Calculated properties

Compound  Space group  Theory  Result
tetragonal BeCuO2  P4_2/mmc  r²SCAN+U  maximum on-site magnetic moment 0.65 μ_B; net magnetization 0.00 T; magnetic energy difference ΔE = E_other − EFM (lowest-energy other order) -11 meV per magnetic atom
rhombohedral SrCdC2N4  R-3m  HSE06  calculated band-gap energy 3.94 eV